Simulation summary

alpha-Si3N4, (0001) plane strained biaxially by -1.5%
functional: GFN1-xTB (tight binding)
m_e*: 0.98 m0
experiment: Si3N4 (amorphous): electron mass = 0.5 m_e (film, approximate value)

TiWSi4 (F222)
functional: LDA
atomic volume: 13.4 Å3/atom